Relaxed structures from a DFT study of Os on W's site at the 1/2⟨111⟩ 71° mixed dislocation in W (Im-3m)

They can include metastable forms and reference structures, such as a clean host or a free molecule. Learned potentials proposed many of the starting structures, and made any amorphous part.

The defect in the dipole's cell (OsW608), relaxed in PBEsol with the first 411 atoms held:
609
Lattice="37.532 0 -0.4553 1.2473 31.2353 0.4388 0 0 8.1959" pbc="T T T"
W 36.922 8.81 -0.157
W 25.342 1.913 -0.13
W 33.29 2.059 -0.055
W 29.279 4.149 -0.1
W 21.42 4.219 -0.142
W 37.208 4.397 -0.07
W 25.363 6.362 -0.116
W 33.159 6.452 -0.11
W 17.566 6.561 -0.118
W 29.231 8.595 -0.12
W 21.526 8.669 -0.101
W 17.797 11.057 -0.054
W 37.399 0.061 0.01
W 13.908 8.953 -0.039
W 6.756 9.249 0.12
W 10.371 11.446 0.058
W 6.653 13.708 0.131
W 2.994 11.273 0.212
W 22.564 31.059 0.244
W 3.523 6.744 0.343
W 30.574 30.956 0.372
W 3.838 2.419 0.469
W 34.691 28.949 0.456
W 7.911 0.322 0.568
W 7.907 4.784 0.565
W 15.943 0.062 0.672
W 20.04 2.066 0.737
W 11.978 2.424 0.666
W 35.546 11.012 0.735
W 27.98 1.911 0.811
W 24.043 4.155 0.781
W 31.907 4.207 0.823
W 16.131 4.413 0.751
W 27.957 6.356 0.797
W 20.171 6.474 0.792
W 35.771 6.537 0.798
W 12.288 6.76 0.789
W 24.091 8.611 0.802
W 31.803 8.641 0.783
W 16.423 8.842 0.838
W 20.313 10.959 0.836
W 35.968 2.169 0.872
W 12.826 11.303 0.92
W 16.62 13.393 0.892
W 16.709 17.959 0.935
W 9.076 9.259 1.008
W 9.16 13.718 0.997
W 12.926 15.843 0.955
W 9.161 18.182 1.005
W 5.337 20.39 1.029
W 12.977 20.359 0.983
W 1.452 22.523 1.033
W 16.852 22.491 0.982
W 9.16 22.655 1.008
W 13.052 24.835 1.013
W 5.264 24.85 1.003
W 1.271 26.945 0.972
W 17.036 26.93 1.043
W 9.16 27.111 1.008
W 5.193 29.272 0.968
W 13.122 29.267 1.047
W 5.451 11.428 1.072
W 1.678 13.475 1.123
W 5.385 15.907 1.051
W 1.591 18.018 1.079
W 21.138 28.942 1.104
W 1.912 8.925 1.174
W 25.244 30.956 1.188
W 2.36 4.516 1.311
W 6.277 6.861 1.318
W 33.258 31.059 1.315
W 2.561 0.18 1.399
W 6.558 2.53 1.437
W 37.383 29.07 1.386
W 10.575 0.283 1.526
W 14.682 2.297 1.61
W 10.719 4.663 1.593
W 22.698 1.971 1.667
W 30.627 1.967 1.747
W 26.66 4.128 1.707
W 18.784 4.309 1.671
W 34.549 4.293 1.742
W 22.768 6.404 1.702
W 30.556 6.389 1.712
W 14.949 6.658 1.708
W 26.66 8.584 1.707
W 18.968 8.748 1.732
W 34.368 8.715 1.682
W 11.452 9.096 1.848
W 15.3 11.17 1.795
W 15.421 15.735 1.838
W 7.911 11.514 1.931
W 11.654 13.638 1.864
W 7.902 15.95 1.929
W 11.69 18.141 1.892
W 15.507 20.279 1.878
W 7.886 20.421 1.924
W 4.017 22.598 1.932
W 11.729 22.629 1.912
W 15.649 24.765 1.923
W 7.863 24.883 1.917
W 3.912 27.032 1.891
W 11.777 27.084 1.933
W 7.839 29.327 1.903
W 4.376 9.074 2.019
W 4.16 13.613 1.998
W 4.102 18.114 1.963
W 15.78 29.173 1.978
W 19.877 31.177 2.043
W 0.517 11.131 2.072
W 27.909 30.916 2.146
W 0.861 6.637 2.158
W 35.952 31.177 2.249
W 5.245 0.282 2.342
W 1.129 2.289 2.257
W 5.096 4.655 2.27
W 9.261 2.533 2.429
W 13.256 0.18 2.469
W 17.369 2.176 2.541
W 9.531 6.867 2.54
W 25.342 1.913 2.602
W 29.279 4.149 2.632
W 21.42 4.219 2.59
W 13.451 4.529 2.555
W 25.363 6.362 2.616
W 33.159 6.452 2.622
W 17.566 6.561 2.614
W 29.231 8.595 2.612
W 21.526 8.669 2.631
W 36.922 8.81 2.575
W 37.399 0.061 2.742
W 33.29 2.059 2.677
W 37.208 4.397 2.662
W 13.908 8.953 2.693
W 17.797 11.057 2.678
W 14.137 13.515 2.74
W 10.371 11.446 2.79
W 10.42 15.925 2.807
W 14.206 18.062 2.78
W 6.628 18.173 2.849
W 10.435 20.409 2.82
W 6.588 22.644 2.835
W 14.294 22.57 2.815
W 2.66 24.786 2.824
W 10.456 24.877 2.831
W 6.541 27.09 2.815
W 2.529 29.18 2.769
W 10.478 29.326 2.844
W 6.756 9.249 2.852
W 2.994 11.273 2.944
W 6.653 13.708 2.863
W 2.88 15.809 2.904
W 2.798 20.323 2.869
W 14.401 27.02 2.856
W 18.451 29.062 2.905
W 22.564 31.059 2.976
W 3.523 6.744 3.075
W 30.574 30.956 3.104
W 3.838 2.419 3.201
W 34.69 28.949 3.188
W 7.911 0.322 3.3
W 7.907 4.784 3.297
W 15.943 0.062 3.404
W 11.978 2.424 3.398
W 27.98 1.911 3.543
W 20.04 2.066 3.469
W 24.043 4.155 3.513
W 16.131 4.413 3.483
W 27.957 6.356 3.529
W 20.171 6.474 3.524
W 35.771 6.537 3.53
W 12.288 6.76 3.521
W 24.091 8.611 3.534
W 31.803 8.641 3.515
W 35.546 11.012 3.467
W 35.968 2.169 3.604
W 31.907 4.207 3.555
W 16.423 8.842 3.57
W 20.313 10.959 3.568
W 16.62 13.393 3.624
W 9.076 9.259 3.741
W 12.826 11.303 3.652
W 9.16 13.718 3.729
W 12.926 15.843 3.687
W 16.709 17.959 3.667
W 9.161 18.182 3.737
W 12.977 20.359 3.715
W 16.852 22.491 3.714
W 9.16 22.655 3.74
W 13.052 24.835 3.745
W 5.264 24.85 3.735
W 1.271 26.945 3.704
W 9.16 27.111 3.74
W 5.193 29.272 3.7
W 5.451 11.428 3.804
W 5.385 15.907 3.783
W 1.591 18.018 3.811
W 5.337 20.39 3.761
W 1.452 22.523 3.765
W 17.036 26.93 3.775
W 21.138 28.942 3.835
W 13.122 29.267 3.779
W 1.912 8.925 3.906
W 1.678 13.475 3.855
W 25.244 30.956 3.92
W 2.36 4.516 4.043
W 6.277 6.861 4.05
W 33.258 31.059 4.047
W 2.561 0.18 4.131
W 37.383 29.07 4.118
W 6.558 2.53 4.169
W 10.576 0.283 4.258
W 14.682 2.297 4.342
W 10.719 4.663 4.325
W 22.698 1.971 4.399
W 26.66 4.128 4.439
W 18.784 4.309 4.403
W 22.768 6.404 4.434
W 30.556 6.389 4.444
W 14.949 6.658 4.44
W 26.66 8.584 4.439
W 34.368 8.715 4.414
W 30.627 1.967 4.479
W 34.549 4.293 4.474
W 18.968 8.748 4.464
W 15.3 11.17 4.526
W 11.452 9.096 4.58
W 11.655 13.638 4.596
W 15.421 15.735 4.57
W 11.69 18.141 4.624
W 15.507 20.279 4.61
W 11.729 22.629 4.644
W 7.863 24.883 4.649
W 3.912 27.032 4.623
W 7.839 29.327 4.635
W 7.911 11.514 4.663
W 4.16 13.613 4.73
W 7.902 15.95 4.661
W 4.102 18.114 4.695
W 7.886 20.421 4.656
W 4.017 22.598 4.664
W 15.649 24.765 4.655
W 11.777 27.084 4.665
W 15.78 29.173 4.71
W 4.376 9.074 4.751
W 0.517 11.131 4.804
W 19.877 31.177 4.775
W 0.861 6.637 4.89
W 27.908 30.916 4.878
W 1.129 2.289 4.989
W 5.096 4.655 5.002
W 35.952 31.177 4.981
W 5.245 0.282 5.074
W 13.256 0.18 5.201
W 9.261 2.533 5.161
W 25.342 1.913 5.334
W 17.369 2.176 5.273
W 21.42 4.219 5.322
W 13.451 4.529 5.287
W 25.363 6.362 5.348
W 17.566 6.561 5.346
W 9.53 6.866 5.272
W 29.231 8.595 5.344
W 36.922 8.81 5.307
W 33.29 2.059 5.409
W 29.279 4.149 5.364
W 37.207 4.397 5.394
W 33.159 6.452 5.354
W 21.526 8.669 5.363
W 13.908 8.953 5.425
W 17.797 11.057 5.41
W 37.399 0.061 5.474
W 10.371 11.446 5.522
W 14.137 13.515 5.472
W 10.42 15.925 5.539
W 14.206 18.062 5.511
W 14.294 22.57 5.547
W 6.541 27.09 5.547
W 2.529 29.18 5.501
W 6.756 9.249 5.584
W 6.653 13.708 5.595
W 2.88 15.809 5.636
W 6.628 18.173 5.581
W 2.798 20.323 5.601
W 10.435 20.409 5.552
W 6.588 22.644 5.567
W 2.66 24.786 5.556
W 10.456 24.877 5.563
W 14.401 27.02 5.588
W 18.451 29.062 5.637
W 10.478 29.326 5.576
W 2.994 11.273 5.676
W 22.564 31.059 5.708
W 3.523 6.744 5.807
W 30.574 30.956 5.836
W 3.838 2.419 5.933
W 34.69 28.949 5.92
W 7.911 0.322 6.032
W 7.907 4.784 6.029
W 15.943 0.062 6.136
W 11.978 2.424 6.13
W 20.04 2.066 6.201
W 24.043 4.155 6.245
W 16.131 4.413 6.215
W 31.803 8.641 6.246
W 35.546 11.012 6.199
W 27.98 1.911 6.275
W 35.968 2.169 6.336
W 31.907 4.207 6.287
W 27.957 6.356 6.261
W 20.171 6.474 6.256
W 35.771 6.537 6.262
W 12.288 6.76 6.253
W 24.091 8.611 6.266
W 16.423 8.842 6.302
W 20.313 10.959 6.3
W 12.826 11.303 6.384
W 16.62 13.393 6.356
W 12.926 15.843 6.419
W 16.709 17.959 6.399
W 12.977 20.359 6.447
W 16.852 22.491 6.446
W 1.271 26.945 6.436
W 5.193 29.272 6.432
W 9.076 9.26 6.472
W 5.451 11.428 6.536
W 9.16 13.718 6.46
W 5.385 15.907 6.515
W 1.591 18.018 6.543
W 9.161 18.182 6.469
W 5.337 20.39 6.493
W 1.452 22.523 6.497
W 9.16 22.655 6.472
W 13.052 24.835 6.477
W 5.264 24.85 6.467
W 17.036 26.93 6.507
W 9.16 27.111 6.472
W 13.122 29.267 6.511
W 1.912 8.925 6.638
W 1.678 13.475 6.587
W 21.138 28.942 6.567
W 25.244 30.956 6.652
W 2.36 4.516 6.775
W 6.277 6.861 6.782
W 33.258 31.059 6.779
W 2.561 0.18 6.863
W 6.558 2.53 6.901
W 37.383 29.07 6.85
W 10.575 0.283 6.99
W 22.698 1.971 7.132
W 14.682 2.297 7.074
W 18.784 4.309 7.135
W 10.719 4.663 7.057
W 34.368 8.715 7.146
W 30.627 1.967 7.211
W 26.66 4.128 7.171
W 34.549 4.293 7.206
W 22.768 6.404 7.166
W 30.556 6.389 7.176
W 14.949 6.658 7.172
W 26.66 8.584 7.171
W 18.968 8.748 7.196
W 11.452 9.096 7.312
W 15.3 11.17 7.259
W 11.654 13.638 7.328
W 15.421 15.735 7.302
W 15.507 20.279 7.342
W 7.911 11.514 7.395
W 7.902 15.95 7.393
W 4.102 18.114 7.427
W 11.69 18.141 7.356
W 7.886 20.421 7.388
W 4.017 22.598 7.396
W 11.729 22.629 7.376
W 15.649 24.765 7.387
W 7.863 24.883 7.381
W 3.912 27.032 7.355
W 11.777 27.084 7.397
W 15.78 29.173 7.442
W 7.839 29.327 7.367
W 4.376 9.074 7.483
W 0.517 11.131 7.536
W 4.16 13.613 7.462
W 19.877 31.177 7.507
W 0.861 6.637 7.622
W 27.909 30.916 7.61
W 1.129 2.289 7.721
W 5.096 4.655 7.734
W 35.952 31.177 7.713
W 5.245 0.282 7.806
W 13.256 0.18 7.933
W 9.261 2.532 7.893
W 17.369 2.176 8.005
W 13.451 4.529 8.019
W 9.531 6.866 8.004
W 14.137 13.515 8.204
W 14.206 18.062 8.244
W 2.529 29.18 8.234
W 10.42 15.925 8.271
W 6.628 18.173 8.313
W 2.798 20.323 8.333
W 10.435 20.409 8.284
W 6.588 22.644 8.299
W 14.294 22.57 8.279
W 2.66 24.786 8.288
W 10.456 24.877 8.295
W 14.401 27.02 8.32
W 6.541 27.09 8.279
W 10.478 29.326 8.308
W 2.88 15.809 8.368
W 18.451 29.062 8.369
W 33.021 10.917 -0.155
W 36.725 13.341 -0.213
W 25.386 10.831 -0.106
W 29.191 13.066 -0.135
W 21.614 13.178 -0.066
W 26.292 24.361 0.181
W 22.37 26.709 0.159
W 26.56 28.705 0.286
W 30.724 26.582 0.444
W 35.302 20.108 0.644
W 34.958 24.602 0.556
W 35.432 15.554 0.69
W 31.657 17.63 0.719
W 31.442 22.161 0.698
W 27.934 10.819 0.79
W 24.13 13.098 0.822
W 31.718 13.124 0.751
W 27.918 15.293 0.785
W 24.17 17.604 0.847
Os 27.909 19.704 0.782
W 20.4 15.504 0.875
W 20.522 20.07 0.918
W 24.371 22.139 0.862
W 20.873 24.581 1.005
W 25.102 26.574 1.122
W 29.262 28.707 1.277
W 29.54 24.368 1.389
W 33.459 26.722 1.403
W 37.804 20.227 1.524
W 33.907 22.314 1.542
W 37.58 24.701 1.461
W 34.229 13.222 1.635
W 37.92 15.685 1.57
W 34.142 17.763 1.592
W 30.372 19.812 1.647
W 30.482 10.849 1.685
W 22.844 10.881 1.73
W 26.659 13.058 1.709
W 30.435 15.333 1.661
W 26.657 17.515 1.719
W 26.739 21.98 1.703
W 19.112 13.28 1.778
W 22.894 15.397 1.758
W 19.202 17.846 1.821
W 22.997 19.935 1.79
W 19.399 22.397 1.875
W 23.532 24.477 1.926
W 19.689 26.826 1.963
W 23.843 28.813 2.048
W 27.913 26.453 2.149
W 31.981 28.82 2.245
W 36.144 26.841 2.329
W 36.429 22.429 2.417
W 32.294 24.492 2.37
W 36.725 13.341 2.519
W 32.939 15.431 2.542
W 36.626 17.898 2.473
W 32.825 19.967 2.506
W 25.385 10.83 2.626
W 33.022 10.916 2.578
W 29.191 13.067 2.597
W 25.397 15.309 2.642
W 29.161 17.543 2.573
W 25.464 19.791 2.638
W 29.064 21.971 2.589
W 21.614 13.177 2.666
W 17.911 15.62 2.722
W 21.686 17.724 2.704
W 18.024 20.183 2.768
W 21.915 22.286 2.75
W 18.255 24.678 2.831
W 26.293 24.375 2.912
W 22.371 26.709 2.892
W 26.56 28.706 3.018
W 30.721 26.581 3.174
W 34.957 24.602 3.288
W 35.431 15.555 3.421
W 31.658 17.629 3.448
W 35.3 20.108 3.376
W 31.44 22.166 3.43
W 27.934 10.819 3.521
W 31.717 13.125 3.483
W 27.918 15.292 3.515
W 27.911 19.725 3.512
W 24.132 13.101 3.554
W 20.401 15.505 3.607
W 24.169 17.603 3.579
W 20.522 20.07 3.65
W 24.374 22.141 3.591
W 20.872 24.58 3.737
W 25.104 26.574 3.857
W 29.261 28.708 4.009
W 29.532 24.37 4.121
W 33.458 26.721 4.134
W 37.58 24.701 4.193
W 37.92 15.685 4.302
W 34.141 17.764 4.325
W 37.805 20.227 4.256
W 33.905 22.313 4.275
W 30.482 10.85 4.417
W 26.659 13.057 4.442
W 34.228 13.222 4.367
W 30.432 15.338 4.391
W 26.663 17.526 4.447
W 30.363 19.809 4.377
W 26.745 21.974 4.436
W 22.843 10.881 4.462
W 19.112 13.28 4.511
W 22.894 15.396 4.491
W 23.002 19.936 4.519
W 19.202 17.847 4.553
W 19.399 22.396 4.607
W 23.535 24.479 4.657
W 19.69 26.826 4.694
W 23.843 28.814 4.78
W 27.913 26.453 4.882
W 31.981 28.819 4.977
W 36.429 22.428 5.149
W 32.295 24.494 5.103
W 36.143 26.841 5.061
W 36.625 17.898 5.204
W 32.819 19.966 5.241
W 33.022 10.916 5.309
W 29.191 13.066 5.328
W 36.725 13.342 5.251
W 32.94 15.43 5.273
W 29.164 17.535 5.316
W 29.063 21.985 5.327
W 25.386 10.832 5.357
W 21.615 13.178 5.398
W 25.404 15.32 5.375
W 21.685 17.725 5.436
W 25.455 19.792 5.384
W 17.911 15.62 5.454
W 18.024 20.183 5.499
W 21.915 22.286 5.481
W 26.301 24.364 5.645
W 18.255 24.678 5.563
W 22.371 26.709 5.624
W 26.56 28.705 5.75
W 30.721 26.581 5.905
W 34.958 24.601 6.02
W 35.302 20.108 6.108
W 31.716 13.127 6.214
W 35.431 15.555 6.154
W 31.657 17.629 6.182
W 27.908 19.725 6.25
W 31.439 22.162 6.165
W 27.934 10.819 6.254
W 24.131 13.099 6.286
W 27.919 15.292 6.25
W 20.4 15.505 6.339
W 24.169 17.603 6.313
W 24.374 22.144 6.326
W 20.524 20.07 6.381
W 20.873 24.581 6.469
W 25.104 26.573 6.587
W 29.261 28.708 6.741
W 29.541 24.381 6.855
W 37.581 24.701 6.925
W 33.458 26.722 6.866
W 37.92 15.685 7.034
W 37.805 20.226 6.988
W 33.905 22.313 7.006
W 30.483 10.849 7.148
W 34.229 13.221 7.099
W 30.438 15.327 7.124
W 34.14 17.764 7.056
W 30.355 19.809 7.123
W 22.843 10.881 7.194
W 26.659 13.059 7.173
W 19.112 13.28 7.242
W 22.895 15.397 7.222
W 26.666 17.533 7.19
W 26.745 21.959 7.174
W 19.201 17.847 7.285
W 22.995 19.937 7.254
W 19.399 22.397 7.338
W 23.535 24.477 7.39
W 19.69 26.826 7.427
W 23.842 28.814 7.513
W 27.912 26.453 7.614
W 31.98 28.819 7.709
W 32.297 24.493 7.835
W 36.144 26.841 7.793
W 36.626 17.897 7.936
W 36.429 22.429 7.881
W 32.94 15.431 8.006
W 29.171 17.524 8.044
W 32.823 19.965 7.969
W 25.401 15.316 8.104
W 25.446 19.794 8.114
W 29.069 21.992 8.061
W 17.911 15.62 8.186
W 21.684 17.724 8.168
W 18.025 20.183 8.231
W 21.913 22.287 8.214
W 18.255 24.678 8.295
